r²SCAN on HSE06 geometries gives a Ga interstitial in gallium nitride (charge +2, spin 1/2, about C3v symmetry, nucleus: Ga with 3 N at 1.94 to 1.95 Å and 6 Ga at 2.43 to 2.51 Å, part of the defect and with the most spin) (remark: the isotropic part lacks core polarization; in a test radical the isotropic part was over 25% off the all-electron value) an isotropic hf interaction constant a of ⁶⁹Ga of 3807 MHz and an axial hyperfine coupling constant b of ⁶⁹Ga (with A∥ = a + 2b) of 75.0 MHz.